First-principles data

Fe7Ir (I4/mmm, no. 139); DFT-PBEsol; transverse acoustic velocity vT in polycrystalline form: 3.022 km s⁻¹; θD from elastic constants: 444.8 K
(11-20) AuIn2NiPd surface (P3m1, no. 156), 8.8 Å slab; DFT-PBEsol; DOS near EF (about ±0.2 eV): 0.479 states/eV per atom